{"formula": "Y2P2TeSe", "sg": "P-1", "xc": "AM05", "remark": "doubtful: it includes the strain energy of another functional's geometry", "ΔH_mix relative to YPSe (P21/m) and YPTe (P21/m) [meV per atom]": 32.22}